First-principles data

With r²SCAN+D4, we obtain for AlLi$_{3}$O$_{5}$Si (space group P2$_{1}$, #4) an E$_{f}$ of -2.86 eV per atom.

When BiMnO3 (perovskite) is measured, the density is 8.43 g/cm³ (from unit-cell volume). With r²SCAN+U, we obtain for monoclinic perovskite bismuth manganite (space group C2/c, #15) a density ρ of 8.41 g cm⁻³ and a formation energy ΔE$_{cp}$ relative to the most competing phases of 21 meV atom⁻¹.

Calculations on KSb$_{2}$Se$_{4}$ (space group P$\bar{1}$, #2) with r²SCAN+rVV10 yield an E$_{f}$ of -0.57 eV per atom.

With DFT (r2SCAN), we obtain for Gd2UO4N (space group R3m) (remark: the magnetic order is undecided) a magnetic moment per atom of 0.00 μB/atom.